Simulation summary

compound, space group, functional, net spin moment [μB/atom]
orthorhombic BaGeSiO5, #33, HSE06, 0.00
tetragonal Mg2Ba6Li4NF17, #123, r²SCAN, 0.00
Li12Mg3Hf2Zr7N18, Cm, r²SCAN, 0.00
tetragonal Ge11Si5O32, #81, r²SCAN, 0.00
IrTe3, Im-3, r2SCAN+rVV10, 0.00
hexagonal CdSHCl, #186, r2SCAN+rVV10, 0.00
rhombohedral TaTi2HfC3N, #160, r²SCAN, 0.00
hexagonal Zr4TlTe5, #187, r2SCAN+rVV10, 0.00
chalcopyrite CuBTe2, -, r2SCAN+rVV10, 0.00
monoclinic ReLaBa2O6, #4, r²SCAN, 0.00
monoclinic Sn16Au4Pd11Os, #12, r²SCAN, 0.00
orthorhombic Ga2CdSe4, #20, r2SCAN+rVV10, 0.00